Simulation summary

When orthorhombic VMo4Sn (space group No. 65) is calculated with optB88-vdW, the DOS within ~0.2 eV of EF is 1.019 states/eV per atom.

When NiCuAl2 (space group Imm2) is calculated with LDA, the DOS within ~0.2 eV of EF is 0.384 states/eV per atom and the average electron speed at the Fermi level is 6.537 10⁵ m/s.

When YZrN2 (space group P4/mmm) is calculated with r²SCAN, the DOS within ~0.2 eV of EF is 0.223 states/eV per atom, the average electron speed at the Fermi level is 8.991 10⁵ m/s, the G_Hill is 154.1 GPa, the Hill-averaged Young's modulus is 372.8 GPa, the elastic tensor component C11 is 407.4 GPa and the elastic tensor component C12 is 136.0 GPa.

We ran GGA-PBEsol on rhombohedral Pt3CuAl3 (space group No. 160) and found that its DOS within ~0.2 eV of EF is 0.456 states/eV per atom.

When MoAu5 (space group P-62m) is calculated with vdW-DF-cx, the DOS within ~0.2 eV of EF is 0.505 states/eV per atom, the spin polarisation in the vicinity of the Fermi level is 11.23 % and the largest single-site spin moment (m_max) is 0.765 μ_B.

We ran HSE on rhombohedral Sr2PtAl (space group No. 160) ((0001) in-plane biaxial strain of +2.4%, no out-of-plane cell relaxation) and found that its DOS within ~0.2 eV of EF is 0.694 states/eV per atom, its average electron speed at the Fermi level is 5.294 10⁵ m/s, its total energy per atom referenced to zero strain is 11.44 meV atom⁻¹ and its mean in-plane stress (negative in compression) is 1.957 GPa.

When PbHg4S5 (space group I4/mmm) is calculated with HSE, the DOS within ~0.2 eV of EF is 0.145 states/eV per atom.

When tetragonal Pd4Ag3Al (space group No. 139) is calculated with HSE, the DOS within ~0.2 eV of EF is 0.215 states/eV per atom.

We ran GGA-PBEsol on TaPt2Ni (space group I-4m2) and found that its DOS within ~0.2 eV of EF is 0.384 states/eV per atom, its average electron speed at the Fermi level is 4.766 10⁵ m/s, its G_Hill is 110.0 GPa, its Hill-averaged Young's modulus is 291.5 GPa, its total energy with respect to the Pmmn structure is 65.56 meV atom⁻¹ and its ν (Hill average) is 0.324.

We ran EV93 on cubic CmO2 (space group No. 225) (remark: doubtful) and found that its DOS within ~0.2 eV of EF is 0.674 states/eV per atom, its average electron speed at the Fermi level is 1.954 10⁵ m/s and its spin polarisation in the vicinity of the Fermi level is 100 %.

We ran HSE on orthorhombic W2Ru5Ni (space group No. 38) (+1% isotropic strain within the (001) plane) and found that its DOS within ~0.2 eV of EF is 0.432 states/eV per atom.

When rhombohedral LaZrAs2 (space group No. 166) is calculated with AM05, the DOS within ~0.2 eV of EF is 0.455 states/eV per atom and the average electron speed at the Fermi level is 5.409 10⁵ m/s.

We ran r²SCAN on orthorhombic LaGaAsBi (space group No. 20) and found that its DOS within ~0.2 eV of EF is 0.076 states/eV per atom.

When tetragonal La4ZrN5 (space group No. 87) is calculated with r2SCAN-L, the DOS within ~0.2 eV of EF is 0.201 states/eV per atom.

When rhombohedral Ti2V2C3 (space group No. 160) is calculated with GGA-PBEsol, the DOS within ~0.2 eV of EF is 0.491 states/eV per atom.

We ran r²SCAN on cubic La6In2C (space group No. 225) (P = 6 GPa) and found that its DOS within ~0.2 eV of EF is 0.891 states/eV per atom.

We ran HSEsol on orthorhombic GdCu2 (space group No. 74) ((001) in-plane biaxial strain of +3%, no out-of-plane cell relaxation) and found that its DOS within ~0.2 eV of EF is 0.547 states/eV per atom, its spin polarisation in the vicinity of the Fermi level is 9.06 % and its largest single-site spin moment (m_max) is 7.189 μ_B.

We ran HSE on MnOs4Co2Pd (space group I4/mmm) (remark: doubtful: the cell isn't fully relaxed) and found that its DOS within ~0.2 eV of EF is 0.573 states/eV per atom, its spin polarisation in the vicinity of the Fermi level is 17.10 % and its largest single-site spin moment (m_max) is 3.849 μ_B.

We ran GGA-PBEsol on tetragonal ScRu2P2 (space group No. 139) and found that its DOS within ~0.2 eV of EF is 0.399 states/eV per atom.

When orthorhombic Co3Cu3Bi2 (space group No. 38) is calculated with WC, the DOS within ~0.2 eV of EF is 1.086 states/eV per atom, the spin polarisation in the vicinity of the Fermi level is -62.47 % and the largest single-site spin moment (m_max) is 1.444 μ_B.

We ran SOGGA11 on V7Ru (space group I4/mmm) (-3% uniaxial strain along [001]) and found that its DOS within ~0.2 eV of EF is 1.198 states/eV per atom, its total energy per atom referenced to zero strain is 8.238 meV atom⁻¹ and its longitudinal stress in uniaxial tension (+) or compression (−) is -6.128 GPa.

We ran GGA-PBEsol on CsCl-type MnNi and found that its DOS within ~0.2 eV of EF is 0.766 states/eV per atom, its average electron speed at the Fermi level is 3.554 10⁵ m/s, its spin polarisation in the vicinity of the Fermi level is -64.39 % and its largest single-site spin moment (m_max) is 3.416 μ_B.

When orthorhombic YbFeIn2 (space group No. 63) is calculated with HSEsol, the DOS within ~0.2 eV of EF is 0.387 states/eV per atom, the spin polarisation in the vicinity of the Fermi level is -23.80 % and the largest single-site spin moment (m_max) is 3.040 μ_B.

When mitrofanovite Pt3Te4 is calculated with rVV10, the DOS within ~0.2 eV of EF is 0.359 states/eV per atom.